Calculations on Ir₄Al₈B (No. 142) with r²SCAN yield a ħω_p of 1.93 eV, a Fermi velocity vF (rms) of 2.55 ×10⁵ m/s, a product of resistivity and mean free path of 36.2 ×10⁻¹⁶ Ω m², a minimum plasma frequency of 1.22 eV, a Drude plasma energy (maximum over directions) of 2.21 eV and a best-axis ρλ of 28.0 ×10⁻¹⁶ Ω m².

Calculations on Sr2PdAuN (P4/mmm) with r²SCAN yield a ħω_p of 3.20 eV, a Fermi velocity vF (rms) of 4.62 ×10⁵ m/s, a product of resistivity and mean free path of 25.1 ×10⁻¹⁶ Ω m², a minimum plasma frequency of 2.51 eV, a Drude plasma energy (maximum over directions) of 4.25 eV and a best-axis ρλ of 14.7 ×10⁻¹⁶ Ω m².

With r²SCAN, we obtain for K₆Hg₂O (No. 225) a ħω_p of 2.28 eV, a Fermi velocity vF (rms) of 3.57 ×10⁵ m/s and a product of resistivity and mean free path of 34.4 ×10⁻¹⁶ Ω m².

Calculations on TiAuZn2 (F-43m) with r²SCAN yield a ħω_p of 4.35 eV, a Fermi velocity vF (rms) of 4.95 ×10⁵ m/s and a product of resistivity and mean free path of 13.2 ×10⁻¹⁶ Ω m².

Calculations on La2ZnSi (Imm2) with r²SCAN yield a ħω_p of 3.42 eV, a Fermi velocity vF (rms) of 4.78 ×10⁵ m/s, a product of resistivity and mean free path of 21.5 ×10⁻¹⁶ Ω m², a minimum plasma frequency of 3.22 eV, a Drude plasma energy (maximum over directions) of 3.74 eV and a best-axis ρλ of 18.3 ×10⁻¹⁶ Ω m².

With r²SCAN, we obtain for UOs₃ (No. 221) a ħω_p of 7.24 eV, a Fermi velocity vF (rms) of 6.88 ×10⁵ m/s and a product of resistivity and mean free path of 6.61 ×10⁻¹⁶ Ω m².

Calculations on HfPdAgAl (No. 216) with r²SCAN yield a ħω_p of 4.32 eV, a Fermi velocity vF (rms) of 5.91 ×10⁵ m/s and a product of resistivity and mean free path of 15.8 ×10⁻¹⁶ Ω m².

With r²SCAN, we obtain for La₈IrPt₂ (No. 12) a ħω_p of 2.15 eV, a Fermi velocity vF (rms) of 2.56 ×10⁵ m/s, a product of resistivity and mean free path of 29.1 ×10⁻¹⁶ Ω m², a minimum plasma frequency of 2.07 eV, a Drude plasma energy (maximum over directions) of 2.19 eV and a best-axis ρλ of 27.7 ×10⁻¹⁶ Ω m².

With r²SCAN, we obtain for Sr₄CuIn₃ (No. 25) a ħω_p of 2.96 eV, a Fermi velocity vF (rms) of 4.50 ×10⁵ m/s, a product of resistivity and mean free path of 27.9 ×10⁻¹⁶ Ω m², a minimum plasma frequency of 1.16 eV, a Drude plasma energy (maximum over directions) of 4.29 eV and a best-axis ρλ of 14.5 ×10⁻¹⁶ Ω m².

Calculations on Ta₂NbSi₆ (No. 21) with r²SCAN yield a ħω_p of 3.58 eV, a Fermi velocity vF (rms) of 4.74 ×10⁵ m/s, a product of resistivity and mean free path of 19.9 ×10⁻¹⁶ Ω m², a minimum plasma frequency of 3.16 eV, a Drude plasma energy (maximum over directions) of 4.17 eV and a best-axis ρλ of 19.1 ×10⁻¹⁶ Ω m².

Calculations on TiPd₄Au₅ (No. 2) with r²SCAN yield a ħω_p of 3.41 eV, a Fermi velocity vF (rms) of 3.71 ×10⁵ m/s, a product of resistivity and mean free path of 17.7 ×10⁻¹⁶ Ω m², a minimum plasma frequency of 2.74 eV, a Drude plasma energy (maximum over directions) of 4.07 eV and a best-axis ρλ of 13.1 ×10⁻¹⁶ Ω m².

Calculations on Ti3PdAl2C (Fd-3m) with r²SCAN yield a ħω_p of 1.56 eV, a Fermi velocity vF (rms) of 1.14 ×10⁵ m/s and a product of resistivity and mean free path of 26.0 ×10⁻¹⁶ Ω m².

Calculations on CaMgAu (Pnma) with r²SCAN yield a ħω_p of 4.55 eV, a Fermi velocity vF (rms) of 6.25 ×10⁵ m/s, a product of resistivity and mean free path of 16.1 ×10⁻¹⁶ Ω m², a minimum plasma frequency of 4.14 eV, a Drude plasma energy (maximum over directions) of 4.83 eV and a best-axis ρλ of 13.5 ×10⁻¹⁶ Ω m².

With r²SCAN, we obtain for Sr₃Mg₇Sn₄ (No. 12) a ħω_p of 2.07 eV, a Fermi velocity vF (rms) of 3.84 ×10⁵ m/s, a product of resistivity and mean free path of 47.8 ×10⁻¹⁶ Ω m², a minimum plasma frequency of 1.73 eV, a Drude plasma energy (maximum over directions) of 2.37 eV and a best-axis ρλ of 40.2 ×10⁻¹⁶ Ω m².

Calculations on CaIr₃Si₇ (No. 167) with r²SCAN yield a ħω_p of 2.50 eV, a Fermi velocity vF (rms) of 3.82 ×10⁵ m/s, a product of resistivity and mean free path of 31.9 ×10⁻¹⁶ Ω m², a minimum plasma frequency of 1.98 eV, a Drude plasma energy (maximum over directions) of 2.73 eV and a best-axis ρλ of 26.8 ×10⁻¹⁶ Ω m².

With r²SCAN, we obtain for NbGe (No. 63) a ħω_p of 2.72 eV, a Fermi velocity vF (rms) of 3.45 ×10⁵ m/s, a product of resistivity and mean free path of 24.8 ×10⁻¹⁶ Ω m², a minimum plasma frequency of 1.93 eV, a Drude plasma energy (maximum over directions) of 3.27 eV and a best-axis ρλ of 16.7 ×10⁻¹⁶ Ω m².